[r²SCAN+rVV10] wurtzite Al0.75Sc0.25N doped with 8.33% B on the cation sites, (0001) film at +1% biaxial strain, one quasi-random Al32Sc12B4N48 cell, lowest unconstrained path found for polarization reversal in 48 formula units: transition-state cell volume normalised by the number of cation sites = 21.98 Å3, saddle-point c/a ratio = 1.495, computed band gap (at the transition state) = 2.99 eV
[ωB97X-D3(BJ)] gaseous OAc, name: the neutral radical of the acetato ligand: zero-point vibrational energy = 1.289 eV, ω_min (harmonic) = 28 cm-1, harmonic wavenumber of the highest-frequency mode = 3184 cm-1
[r²SCAN on r²SCAN+rVV10 geometries] clean Ir(111), C atom (in C4O4W; bonded to O and W; one of 3 alike) of reacted W(CO)6 (split into C4O4W (on Ir) and 2 × CO (on Ir)), coverage 0.98 per nm² (remark: other products may be lower): ground-state Bader charge of C = 0.83 e, C Bader charge (core-hole state, incl. hole charge) = 0.16 e, change in adsorbate Bader electron population from the ground state to the core-hole state (overestimates electron transfer) = 0.94, peak-to-peak variation of the initial-state carbon 1s shift among like atoms = 0.17 eV
[r2SCAN meta-GGA] amorphous In-Ga-Zn-O (In:Ga:Zn = 1:3:2), Ga atom (with a share of the trapped electrons; neighbours O at 1.83, 1.90 and 1.99 Å; nearest metal In at 2.57 Å; 2.92 Å from the defect) at interstitial H (charge -1; as a hydroxyl; nearest metals Zn at 2.4 Å, Zn at 2.5 Å, Zn at 2.8 Å, In at 2.9 Å and Ga at 2.9 Å) (remark: a learned potential made the glass; metals trap two of the electrons, and in HSE06 such forms are almost never as stable as charge +1): change in s-orbital occupation in the atomic sphere relative to the same atom in the defect-free structure = 0.05
[r²SCAN + Kubo-Greenwood on PBEsol geometries] CuAl2 (copper dialuminide) (I4/mcm, #140), random distribution of interstitial oxygen, 6.2 per 100 lattice sites, atoms at rest, averaged over directions (remark: not checked against measurements): residual (zero-temperature) resistivity = 41.2 μΩ·cm, residual electrical resistivity normalized by defect concentration = 6.7 μΩ cm per % of sites
[RPBE//rev-vdW-DF2] the reaction SiCl3I* → SiCl3* + I* on Ni/Si-terminated NiSi(111): energy of the activated complex relative to the reactant in the gas phase = 0.86 eV
[r²SCAN ΔSCF] amorphous In-Ga-Zn-O (In:Ga:Zn = 4:2:3), In atom (with a share of the trapped electrons; neighbours O at 2.10, 2.13 and 2.23 Å; nearest metal Zn at 2.61 Å; 4.19 Å from the defect) at an O vacancy holding one H (charge -1; as H on metal; the missing O was bonded to 3 In and 1 Zn; nearest metals In at 2.2 Å, In at 2.2 Å, Zn at 2.3 Å, In at 2.3 Å and Ga at 3.2 Å) (remark: not checked against measurements; a learned potential made the glass; it may ionize in a larger cell; metals trap two of the electrons, and in HSE06 such forms are almost never as stable as charge +1; without the cell's charged background, about 0.2 eV higher per unit of positive charge): In 3d core-level shift (CLS) from the mean In binding energy in the pristine film = -0.79 eV
[scalar-relativistic r²SCAN] an isolated pair of neutral Cl and Ca atoms, lowest electronic state found: energy of the next electron configuration found above the lowest at 0.15 Å separation = 0.27 eV, energy of the next electron configuration found above the lowest at 0.2 Å separation = 0.50 eV, energy of the next electron configuration found above the lowest at 0.25 Å separation = 0.82 eV, energy of the next electron configuration found above the lowest at 0.35 Å separation = 0.61 eV, energy of the next electron configuration found above the lowest at 0.4 Å separation = 0.12 eV, energy of the next electron configuration found above the lowest at 0.45 Å separation = 0.67 eV